We ran WC on the (11-20) surface of MgZnTe2 in P3m1 (6.6 Å film) (remark: doubtful: it includes the strain energy of another functional's geometry) and found that its E$_{surf}$ is 0.36 J m-2.
When B2 AlPd(110) (4.4 Å thin film) is calculated with MEAM (force field), the E$_{surf}$ is 1.45 J m-2.
When the (100) surface of K2MgCl4 in I4/mmm (9.8 Å film) is calculated with PBEsol, the E$_{surf}$ is 0.18 J m-2.
We ran MACE-MPA-0+D3(BJ) (machine-learned potential) on hafnium monocarbide(11$\bar{2}$0) in P6$_3$mc (5.7 Å thin film) and found that its E$_{surf}$ is 2.38 J m-2. Measurements on HfC (phase not stated) find a mean surface energy of 1.825 J/m² (1773 K, multiphase equilibrium).
We ran PBE on AlGa$_4$As$_5$(11$\bar{2}$0) in R3m (8.1 Å thin film) and found that its E$_{surf}$ is 0.58 J m-2.
When Ge$_2$N$_2$O(110) in Cmc2$_1$ (4.9 Å thin film) is calculated with PBEsol, the E$_{surf}$ is 1.37 J m-2.
We ran SevenNet-0 (machine-learned potential) on Ga$_2$InSb$_3$(010) in Cm (6.7 Å thin film) and found that its E$_{surf}$ is 0.35 J m-2.
When CuPt-ordered GaInAs$_2$(11$\bar{2}$0) (10.4 Å thin film) is calculated with PBEsol, the E$_{surf}$ is 0.57 J m-2.
We ran r2SCAN on CsCl-type cesium iodide(110) (16.5 Å thin film) (remark: doubtful: it includes the strain energy of another functional's geometry) and found that its E$_{surf}$ is 0.14 J m-2.
When sodium niobium oxide(11$\bar{2}$0) in R3c (8.1 Å thin film) is calculated with PBE (remark: doubtful: it includes the strain energy of another functional's geometry), the E$_{surf}$ is 0.92 J m-2.
We ran PBE on NiIrSi$_2$(100) in Pmn2$_1$ (5.2 Å thin film) and found that its E$_{surf}$ is 1.91 J m-2.
When the (110) surface of TaNiSi in F-43m (9.9 Å film) is calculated with PET-OMat-S (machine-learned potential), the E$_{surf}$ is 1.73 J m-2.
We ran CHGNet 0.3.0 (machine-learned potential) on the (11-20) surface of alpha-LiAlO2 in R-3m (8.4 Å film) and found that its E$_{surf}$ is 1.46 J m-2.
When α-PbO2-type stannic oxide(001) (10.6 Å thin film) is calculated with rigid-ion Morse (force field), the E$_{surf}$ is 2.02 J m-2.
When L10 ZnNi(110) (9.6 Å thin film) is calculated with vdW-DF2 (remark: doubtful: it includes the strain energy of another functional's geometry), the E$_{surf}$ is 1.43 J m-2.
When the (110) surface of LiMg2Ag in Fm-3m (7.1 Å film) is calculated with r2SCAN+rVV10 (remark: doubtful: it includes the strain energy of another functional's geometry), the E$_{surf}$ is 0.98 J m-2.
We ran PBEsol on CoRh(11$\bar{2}$0) in P$\bar{6}$m2 (6.6 Å thin film) (remark: doubtful: it includes the strain energy of another functional's geometry) and found that its E$_{surf}$ is 2.95 J m-2.
When In$_3$Lu$_2$N$_5$(001) in Immm (8.3 Å thin film) is calculated with PBE, the E$_{surf}$ is 1.81 J m-2.
When the (10-10) surface of Tl3InGa2C3 in P-62m (5.3 Å film) is calculated with PBEsol, the E$_{surf}$ is 1.13 J m-2.
We ran PBEsol on Pb$_2$SSe(100) in P4/nmm (6.4 Å thin film) and found that its E$_{surf}$ is 0.52 J m-2.
When the (11-20) surface of RuIrSi4 in R-3m (7.7 Å film) is calculated with PBEsol, the E$_{surf}$ is 1.57 J m-2.
We ran PBEsol on NbTa(010) in Cmmm (18.5 Å thin film) and found that its E$_{surf}$ is 2.45 J m-2.
We ran r2SCAN on rock-salt zirconium mononitride(001) (9.1 Å thin film) and found that its E$_{surf}$ is 1.62 J m-2.
We ran MACE-MPA-0 (machine-learned potential) on NiPd(100) in C2/m (17.4 Å thin film) and found that its E$_{surf}$ is 1.56 J m-2.